Simulation summary

1. InGaZnO4 in a low-density amorphous state at 5.53 g/cm³, H atom (neighbours Zn at 1.70 Å (which has 3 O), In at 1.92 Å (5 O); nearest O at 2.62 and 2.91 Å) at an O vacancy holding two H (charge 0; as two H on metals; the missing O was bonded to 2 In and 1 Zn; nearest metals In at 2.0 Å, Zn at 2.1 Å, In at 2.1 Å, Zn at 3.6 Å and Zn at 3.6 Å): LAK on r²SCAN geometries (remark: such values missed their lab check, which had only other elements; a learned potential made the glass) ²H C_Q 0.071 MHz, EFG tensor asymmetry 0.04